compound & space group & functional & density of states within about 0.4 eV of the Fermi level [states/eV per atom] \\
\hline
SnTe$_2$ & No. 227 & r²SCAN & 0.571 \\